Calculated properties

Q: What does r2SCAN give for a sulfur substitutional on bromine in a sheet of nickel bromide (NiBr₂) (1-in-24 replacement) (remark: doubtful)?
A: The WF is 6.17 eV.